Simulation summary

NbS2 (space group R-3m), sheet, 2 layers / LDA / DOS near EF (about ±0.2 eV): 0.570 states/eV per atom
4H-SnS2 (space group P63mc) / SevenNet-l3i5+D3(BJ) (machine-learned potential) / formation energy: -0.54 eV per atom [experiment: SnS2 (hexagonal, P-3m1): formation enthalpy -153.6 kJ/mol (298.15 K)]
β-Si₃N₄ / HSE06@PBE / computed band gap: 5.72 eV [experiment: Si3N4 (amorphous): band gap 5.0 eV (approximate value)]
RuNiAgAl2 (space group I4mm), Pt substituting for Ag, 1 in 5 / PBEsol / energy of substitution: -1.09 eV